Compound, Symmetry, Theory, Energy per atom referenced to the Cm-ordered phase with 56% unlike pairs [meV per atom]
ordered Mg0.5Zn0.5O, Cm, WC, 0.011